Computed values

monoclinic HfO2, bromine-on-oxygen substitution (Br(O)), minimum-energy configuration at every charge state; DD-r2SCAN (remark: not checked against measurements); minimum eigenvalue of the elastic dipole tensor P(q = +3), electron chemical potential at the VBM (positive for a defect that expands the host) 11.7 eV; middle eigenvalue of the elastic dipole tensor, charge state +3, E_F at the valence band maximum (positive for lattice expansion) 13.7 eV; elastic dipole tensor, max. principal value (q = +3, E_F at VBM, > 0 for expansion) 24.3 eV
face-centered cubic Ag, nickel–vacancy complex (Ni(Ag)–Va(Ag)), at the global minimum of its migration energy profile; r2SCAN (remark: a rival form or path lies close; the same calculation in PBEsol missed its lab check); algebraically smallest eigenvalue of P_ij, the elastic dipole tensor (positive if the crystal expands) -8.3 eV; middle principal value of the elastic dipole tensor P_ij (positive = expands the crystal) -8.2 eV; P_1 (elastic dipole principal values ordered P_1 ≥ P_2 ≥ P_3, positive for dilatation of the crystal) -8.2 eV
alpha-GaN, aluminum–hydrogen complex (Al(Ga)–H(i)), minimum-energy configuration at every charge state; DD-r2SCAN (remark: not checked against measurements); minimum eigenvalue of the elastic dipole tensor P(q = +1), electron chemical potential at the VBM (positive for a defect that expands the host) 5.8 eV; middle eigenvalue of the elastic dipole tensor, charge state +1, E_F at the valence band maximum (positive for lattice expansion) 5.9 eV; elastic dipole tensor, max. principal value (q = +1, E_F at VBM, > 0 for expansion) 7.4 eV
cubic Mo in Im-3m, helium in an interstitial position (He(i)), at the global minimum of its migration energy profile; PBEsol (remark: this method missed its lab check); algebraically smallest eigenvalue of P_ij, the elastic dipole tensor (positive if the crystal expands) 9.7 eV; middle principal value of the elastic dipole tensor P_ij (positive = expands the crystal) 10.0 eV; P_1 (elastic dipole principal values ordered P_1 ≥ P_2 ≥ P_3, positive for dilatation of the crystal) 10.0 eV
beta-Ga2O3 in C2/m, vacancy of O next to a vacancy of O, in its lowest form at each charge; HSE06 (remark: not checked against measurements); lowest eigenvalue of the elastic dipole tensor in charge state 0 (positive for lattice expansion) -19.9 eV; intermediate eigenvalue of the elastic dipole tensor in charge state 0 (positive for lattice expansion) -2.3 eV; largest principal value of the elastic dipole tensor in charge state 0 (positive for lattice expansion) 2.1 eV
monoclinic indium gallium zinc oxide (InGaZnO4) in P2/m, aluminum–oxygen complex (Al(Ga)–O(i)), cations ordered, energetically most favourable configuration at each charge; HSE06 (remark: not checked against measurements); minimum eigenvalue of the elastic dipole tensor P(q = +2), electron chemical potential at the VBM (positive for a defect that expands the host) 2.4 eV; middle eigenvalue of the elastic dipole tensor, charge state +2, E_F at the valence band maximum (positive for lattice expansion) 14.5 eV; elastic dipole tensor, max. principal value (q = +2, E_F at VBM, > 0 for expansion) 20.1 eV
CuAu-I ordered InGaAs2 in P-4m2, C on As's site next to interstitial H, an ordered alloy, in its lowest form at each charge; HSE06 (remark: not checked against measurements); lowest eigenvalue of the elastic dipole tensor in charge state 0 (positive for lattice expansion) -7.4 eV; intermediate eigenvalue of the elastic dipole tensor in charge state 0 (positive for lattice expansion) -6.5 eV; largest principal value of the elastic dipole tensor in charge state 0 (positive for lattice expansion) 1.4 eV
2H-AlN, boron–nitrogen complex (B(Al)–N(i)), minimum-energy configuration at every charge state; HSE06 (remark: the spin is unsure; not checked against measurements); minimum eigenvalue of the elastic dipole tensor P(q = +1), electron chemical potential at the VBM (positive for a defect that expands the host) -6.7 eV; middle eigenvalue of the elastic dipole tensor, charge state +1, E_F at the valence band maximum (positive for lattice expansion) 2.4 eV; elastic dipole tensor, max. principal value (q = +1, E_F at VBM, > 0 for expansion) 8.4 eV
HfZrO4 in Pc, interstitial H next to interstitial H, an ordered alloy, in its lowest form at each charge; HSE06 (remark: the pair may not be bound; not checked against measurements); minimum eigenvalue of the elastic dipole tensor P(q = +2), electron chemical potential at the VBM (positive for a defect that expands the host) -0.4 eV; middle eigenvalue of the elastic dipole tensor, charge state +2, E_F at the valence band maximum (positive for lattice expansion) 8.7 eV; elastic dipole tensor, max. principal value (q = +2, E_F at VBM, > 0 for expansion) 9.2 eV
baddeleyite (ZrO2), fluorine-on-oxygen substitution (F(O)), minimum-energy configuration at every charge state; HSEsol (remark: not checked against measurements); minimum eigenvalue of the elastic dipole tensor P(q = +1), electron chemical potential at the VBM (positive for a defect that expands the host) -3.7 eV; middle eigenvalue of the elastic dipole tensor, charge state +1, E_F at the valence band maximum (positive for lattice expansion) 0.7 eV; elastic dipole tensor, max. principal value (q = +1, E_F at VBM, > 0 for expansion) 2.7 eV
cubic Y2O3, copper-on-yttrium substitution (Cu(Y)), minimum-energy configuration at every charge state; r2SCAN (remark: the supercell may bias an open shell's anisotropy; not checked against measurements); lowest eigenvalue of the elastic dipole tensor in charge state 0 (positive for lattice expansion) -12.5 eV; intermediate eigenvalue of the elastic dipole tensor in charge state 0 (positive for lattice expansion) -12.5 eV; largest principal value of the elastic dipole tensor in charge state 0 (positive for lattice expansion) -9.2 eV
theta-TaN in P-6m2, Ir on Ta's site; RPBE (remark: not checked against measurements); algebraically smallest eigenvalue of P_ij, the elastic dipole tensor (positive if the crystal expands) 2.8 eV; middle principal value of the elastic dipole tensor P_ij (positive = expands the crystal) 2.8 eV; P_1 (elastic dipole principal values ordered P_1 ≥ P_2 ≥ P_3, positive for dilatation of the crystal) 3.4 eV